DFT results

At the rev-vdW-DF2 level, atomic B on the stepped Ru(10-15) surface (1.0 B atoms/nm², most stable site) shows a vertical offset of B above the highest atoms of the clean substrate of -0.06 Å, a shortest B–Ru distance of 2.08 Å and an atoms-in-molecules (AIM) charge of boron of -0.06 e.